Rb2Pt3Se4 (space group Fmmm, No. 69)
functional: DFT (PBEsol)
hole mass (harmonic mean over directions): 0.645 m_e
shear modulus (Hill average): 7.97 GPa
Young's modulus (Hill average): 21.36 GPa
Poisson's ratio (Hill average): 0.340
longitudinal speed of sound in a polycrystal: 2.118 km/s

Cd5ZnSeS3Te2 (space group Cm)
functional: DFT (PBEsol)
hole mass (harmonic mean over directions): 0.208 m_e
shear modulus (Hill average): 16.88 GPa
Young's modulus (Hill average): 45.79 GPa
highest zone-centre vibration of the computed cell: 293.1 cm⁻¹
energy of mixing from Cd5ZnSe4Te2 and Cd5ZnS4Te2 in the Cm structure: -0.908 meV/atom
Poisson's ratio (Hill average): 0.356

LuSc3C2Cl4 (space group Pm, No. 6)
functional: HSE06+D3(BJ)
hole mass (harmonic mean over directions): 0.921 m_e
shear modulus (Hill average): 33.91 GPa
Young's modulus (Hill average): 84.24 GPa
highest zone-centre vibration of the computed cell: 621.5 cm⁻¹
energy of mixing from Lu2CCl2 and Sc2CCl2 in the R-3m structure: 8.852 meV/atom
Poisson's ratio (Hill average): 0.242

AsSCl (space group P63mc, No. 186)
functional: DFT-LDA
hole mass (harmonic mean over directions): 0.890 m_e
shear modulus (Hill average): 18.89 GPa
Young's modulus (Hill average): 47.78 GPa
elastic constant C11: 94.58 GPa
elastic constant C12: 33.64 GPa

CuHg2AlS4 (space group I-42m, No. 121)
functional: DFT (r2SCAN)
hole mass (harmonic mean over directions): 3.481 m_e

LiAgAl2S4 (space group I-4, No. 82)
functional: mBJ
hole mass (harmonic mean over directions): 2.037 m_e

Cs4H3F (space group I4/mmm, No. 139)
functional: r2SCAN+SOC
hole mass (harmonic mean over directions): 0.714 m_e

NaLaHfSnO6 (space group R3, No. 146)
functional: SCAN+rVV10
remark: doubtful
hole mass (harmonic mean over directions): 2.544 m_e
energy of mixing from NaLaSn2O6 and NaLaHf2O6 in the R3 structure: -10.63 meV/atom

InGa2Al3P6 (space group P-4m2, No. 115)
functional: DFT (PBEsol)
hole mass (harmonic mean over directions): 0.278 m_e
shear modulus (Hill average): 44.82 GPa
Young's modulus (Hill average): 113.9 GPa
elastic constant C11: 151.8 GPa
elastic constant C12: 34.12 GPa

NaLiHg2I6 (space group Cm, No. 8)
functional: DFT (PBEsol)
hole mass (harmonic mean over directions): 0.510 m_e
highest zone-centre vibration of the computed cell: 216.2 cm⁻¹
energy of mixing from NaHgI3 and LiHgI3 in the C2/m structure: 3.372 meV/atom

Rb2NaInF6 (space group I4/m, No. 87)
functional: TASK
remark: doubtful
hole mass (harmonic mean over directions): 3.950 m_e

Na3TaSeS3 (space group Cm)
functional: HISS
remark: doubtful
hole mass (harmonic mean over directions): 2.017 m_e

Pb2Sn2S3Te (space group Cm)
functional: r2SCAN+rVV10
hole mass (harmonic mean over directions): 0.105 m_e

calcium monoaluminate (space group P6322, No. 182)
functional: MVS
remark: doubtful
hole mass (harmonic mean over directions): 2.062 m_e

RbAlPH (space group P63mc, No. 186)
functional: DFT (PBEsol)
hole mass (harmonic mean over directions): 0.958 m_e

BTeF (space group Amm2, No. 38)
functional: mBJ
hole mass (harmonic mean over directions): 0.793 m_e